Calculated properties

TaNiAl in Imma, No. 74 by r²SCAN → L* value 78, CIELAB a* 1, b* (CIELAB color) 5, chroma C* 5
Pd₇BiP₂ in I4/mmm, No. 139 by r²SCAN → L* value 77, CIELAB a* 2, b* (CIELAB color) 4, chroma C* 5
Hf₃AsN in Cmcm, No. 63 by r²SCAN → L* value 77, CIELAB a* 0.00, b* (CIELAB color) 4, chroma C* 4
AlB2-type YbSi₂ by r²SCAN → L* value 87, CIELAB a* -2, b* (CIELAB color) 12, chroma C* 12